DFT results

At the r²SCAN level, tetragonal ScCo2Al in P4/mmm shows a Co NQCC (absolute value) of 22.0 MHz, a highest ν_NQR(Co) of 4.35 MHz, an Al-site Vzz of 1.81 ×10²¹ V/m², a (Vxx − Vyy)/Vzz at the Al site of 0.00, an Al NQCC (absolute value) of 6.41 MHz and a highest ν_NQR(Al) of 1.92 MHz. At the r²SCAN level, tetragonal La2PdAu3Ga4 in P-4m2 shows a Pd NQCC (absolute value) of 50.0 MHz and a highest ν_NQR(Pd) of 15.0 MHz. According to r²SCAN, tetragonal Ta2RuB2 in P4/mbm has a Ru NQCC (absolute value) of 20.9 MHz, a highest ν_NQR(Ru) of 6.28 MHz, a B-site Vzz of -0.23 ×10²¹ V/m², a (Vxx − Vyy)/Vzz at the B site of 0.77, a B NQCC (absolute value) of 0.224 MHz and a highest ν_NQR(B) of 0.122 MHz. At the r2SCAN+rVV10 level, triclinic C13H10ClNO in P-1 shows a N NQCC (absolute value) of 3.61 MHz, a highest ν_NQR(N) of 2.92 MHz, a Cl-site Vzz of 34.6 ×10²¹ V/m², a (Vxx − Vyy)/Vzz at the Cl site of 0.14, a Cl NQCC (absolute value) of 68.3 MHz and a highest ν_NQR(Cl) of 34.3 MHz.